Simulation summary

cubic double perovskite BYNO was studied in PBEsol, where its net magnetic moment equals 0.00 μB/atom.

tetragonal Ba3TiO5 (space group I4/mcm) was studied in r²SCAN, where its net magnetic moment equals 0.00 μB/atom.

Within r²SCAN, tetragonal LuScP2 (space group P4/mmm) is found to have a net magnetic moment of 0.00 μB/atom.

trigonal ThHf2Se6 (space group P-31m) was studied in r2SCAN+D4, where its net magnetic moment equals 0.00 μB/atom.

monoclinic CaLa2PdO6 (space group P2_1/c) was studied in r²SCAN, where its net magnetic moment equals 0.00 μB/atom.

Within r²SCAN, orthorhombic MoNiB (space group Pnma) is found to have a net magnetic moment of 0.00 μB/atom.

Within r²SCAN, orthorhombic neodymium(III) selenide (space group Pnma) (remark: 4f moments left out) is found to have a net magnetic moment of 0.00 μB/atom.

orthorhombic Os3Ir (space group Pmmn) was studied in r²SCAN, where its net magnetic moment equals 0.00 μB/atom.

Within r2SCAN+rVV10, monoclinic BaRh2Bi2 (space group P2_1/m) is found to have a net magnetic moment of 0.00 μB/atom.

Si2SeS3 (space group C2) was studied in r²SCAN, where its net magnetic moment equals 0.00 μB/atom.

Within r²SCAN, TlBiGe2O6 (space group P-1) is found to have a net magnetic moment of 0.00 μB/atom.

Within r²SCAN, orthorhombic La3MnSi5 (space group Imma) is found to have a net magnetic moment of 0.00 μB/atom.

trigonal (COS)(PF5)7 (space group P3m1) was studied in r2SCAN+rVV10, where its net magnetic moment equals 0.00 μB/atom.

Within r²SCAN, tetragonal Sr13Bi6O4 (space group P4/mmm) is found to have a net magnetic moment of 0.00 μB/atom.

rhombohedral NaSr15Ir8Ta8O48 (space group R3) was studied in r²SCAN, where its net magnetic moment equals 0.00 μB/atom.

rhombohedral lithium zinc vanadate (space group R3) was studied in r²SCAN, where its net magnetic moment equals 0.00 μB/atom.

Within r²SCAN, cubic GdNi3Co4O12 (space group Im-3) (remark: the magnetic order is undecided) is found to have a net magnetic moment of 0.30 μB/atom.

monoclinic BeAl2SiP4 (space group Pc) was studied in HSE06, where its net magnetic moment equals 0.00 μB/atom.

tetragonal Ga4SbAs3 (space group I-42m) was studied in r2SCAN+rVV10, where its net magnetic moment equals 0.00 μB/atom.

Within r²SCAN, trigonal SrY4Si3O13 (space group P-3) is found to have a net magnetic moment of 0.00 μB/atom.

orthorhombic TiCoGe (space group Pnma) was studied in r²SCAN, where its net magnetic moment equals 0.28 μB/atom.

Within r²SCAN, TiV2AlB4 (space group P63/mmc) is found to have a net magnetic moment of 0.00 μB/atom.

Within r2SCAN0, orthorhombic BaMgH3F (space group Pnma) is found to have a net magnetic moment of 0.00 μB/atom.

trigonal Ti9Hg2B16 (space group P-3m1) was studied in r²SCAN, where its net magnetic moment equals 0.00 μB/atom.

Within r2SCAN+rVV10, LiRhCdSn (space group P63mc) is found to have a net magnetic moment of 0.00 μB/atom.

Within r²SCAN, cubic Fe3Ni4Sb4 (space group P-43m) is found to have a net magnetic moment of 1.08 μB/atom.

KTl7U2O10 (space group P1) was studied in r²SCAN, where its net magnetic moment equals 0.00 μB/atom.

NaBaV3O9 (space group P-6c2) was studied in r²SCAN, where its net magnetic moment equals 0.00 μB/atom.

monoclinic Ga5GeBiAs3 (space group Cm) was studied in r²SCAN, where its net magnetic moment equals 0.00 μB/atom.

Within r2SCAN+rVV10, monoclinic Bi3Sb2Te2 (space group C2/m) is found to have a net magnetic moment of 0.00 μB/atom.

monoclinic copper germanium sulfide was studied in r²SCAN, where its net magnetic moment equals 0.00 μB/atom.

MgZr7Al6 (space group P-6m2) was studied in r²SCAN, where its net magnetic moment equals 0.00 μB/atom.